DFT results

ordered InP<sub>0.2</sub>As<sub>0.8</sub> (Cm, #8), neutral Vac<sub>In</sub> defect (site 1 of 5), 30-atom cell by DFT (r2SCAN) (remark: doubtful: the moment doesn't fit the electron count, so bands are partly filled on this k-mesh) => net spin magnetisation per cell 1.228 Bohr magnetons, highest spin magnetic moment among all atomic sites 0.181 Bohr magnetons
titanium disulphide (TiS<sub>2</sub>) (P-3m1, #164), 2D sheet, 4 layers by PBE+D3(BJ) => DOS within ~0.2 eV of E<sub>F</sub> 0.158 states/eV per atom
Ge<sub>2</sub>Si<sub>5</sub> (R3m, #160) by DFT (PBEsol) => lattice parameter a 3.893 angstrom, lattice parameter c 66.74 angstrom
InLiO (P4/mmm, #123), neutral Vac<sub>O</sub> defect, under -1.5% of biaxial strain in the (001) plane (on the ordered crystal's own axes), 24-atom cell by DFT (LDA) => DOS within ~0.4 eV of E<sub>F</sub> 0.173 states/eV per atom
Ti<sub>2</sub>CO (R-3m, #166), (11-20) surface plane, 9.0 Å film by PBE+U (remark: doubtful: it includes the strain energy of another functional's geometry) => surface energy per unit area 2.42 J/m²
HgZnTe2 (P3m1), neutral Te-on-Zn antisite (site 3 of 3), 36-atom cell, from the pure elements by SevenNet-0 (machine-learned potential) => formation enthalpy 1.38 eV
ordered Ta<sub>0.375</sub>Nb<sub>0.625</sub>N (Pm, #6), Bi<sub>Nb</sub> defect (site 1 of 5), 1 in 10 by DFT (PBEsol) => DOS within ~0.4 eV of E<sub>F</sub> 0.235 states/eV per atom
ordered Ge<sub>1.5</sub>Si<sub>1.5</sub>N<sub>4</sub> (Pm, #6), neutral Vac<sub>Ge</sub> defect (site 1 of 3), 28-atom cell by DFT (PBE) => mean outward NN displacement Δr around the defect -0.030 angstrom, maximum host-atom displacement Δr<sub>max</sub> 0.205 angstrom
Cu2InAlO4 (P-3m1), Zn substituting for Al, 1 in 4 by PET-OMat-S (machine-learned potential) => substitutional energy 3.63 eV
TiTaN<sub>2</sub> (P-3m1, #164), (10-10) surface plane, 7.6 Å film by r2SCAN+SOC => DOS within ~0.2 eV of E<sub>F</sub> 0.536 states/eV per atom
MoWSe4 (P-3m1), Sb substituting for Se (site 2 of 4), 1 in 24 by DFT (r2SCAN) (remark: doubtful) => net spin magnetisation per cell 0.231 Bohr magnetons, highest spin magnetic moment among all atomic sites 0.037 Bohr magnetons
GaAlNAs (P3m1, #156), neutral H<sub>i</sub> defect, 36-atom cell by DFT (PBE) => maximum host-atom displacement Δr<sub>max</sub> 0.785 angstrom
HfZrO<sub>3</sub>Te (Pmm2, #25), 2D sheet, 1 layer by PBE+D3(BJ) => mean distance to the closest neighbouring atom 2.177 angstrom, z<sub>max</sub> − z<sub>min</sub> of the atomic positions 5.753 angstrom, lattice parameter a 3.233 angstrom, b lattice parameter 3.992 angstrom
ordered Ta<sub>0.5</sub>Nb<sub>0.5</sub>N (P-6m2, #187) by DFT (PBEsol) (remark: without LO-TO splitting) => highest Γ-point phonon frequency 664 cm⁻¹
ordered YIn<sub>0.5</sub>Ga<sub>4.5</sub>N<sub>6</sub> (P1, #1) by PET-OMat-S (machine-learned potential) => v<sub>t</sub> (polycrystal) 3.444 km/s, θ<sub>D</sub>^el 485.3 K
ordered Cd<sub>0.5</sub>Zn<sub>0.5</sub>O (R3m, #160), Cl<sub>O</sub> defect (next to 3 Cd and 1 Zn), 1 in 14 by SevenNet-0 (machine-learned potential) => substitutional energy 1.06 eV